When Co5Rh (Cmmm) is calculated with DFT-r2SCAN, the small-sphere absorption in water over the 400–700 nm range is 12 μm²/μm³ and the small-sphere absorption in water over the 700–1350 nm range is 3.9 μm²/μm³.

When C10H10Na2O8S2 (P2_1/c) is calculated with r2SCAN+rVV10, the computed direct band gap is 3.06 eV.

When Zr2CoPd (C2/m) is calculated with DFT-r2SCAN, the volume dependence of the magnetic moment, ∂ln m/∂ln V is 3.78 and the B is 138 GPa.

When La5Pd2Ga (I4/mcm) is calculated with DFT-r2SCAN, the ε_2 at 3 eV excluding the intraband (Drude) term is 8.0 and the ε_2 at 5 eV excluding the intraband (Drude) term is 6.4.

When Ca2PdGa3 (P6_3/mmc) is calculated with DFT-r2SCAN, the colour parameter L* is 80, the color coordinate a* is 3, the color parameter b* is 3 and the C* value in CIELAB color space is 4.

When Ba3SrRu2O9 (P-3m1) is calculated with DFT-r2SCAN, the m_n* parallel to the (001) plane is 1.7 m_0 and the effective electron mass in the c direction is 5.5 m_0.

When MoO3 (Pc) is calculated with r2SCAN+rVV10, the E_above_hull is 81 meV/atom, the cohesive energy is 5.65 eV per atom and the theoretical density is 4.72 g/cm³. In experiments on MoO3 (orthorhombic, Pnma), the cohesive energy is 5.535 eV per atom (atomization energy at 0 K) and the density is 4.692 g/cm³.

We ran r2SCAN+rVV10 shifted to the HSE06 gap on FrK4Br5 (Immm) and found that its refractive index extrapolated to infinite wavelength is 1.62, its high-frequency dielectric constant is 2.63, its n at 589 nm is 1.65, its long-wavelength birefringence is 0.004, its optical anisotropy Δn (589 nm) is 0.005 and its Abbe number V_d is 37.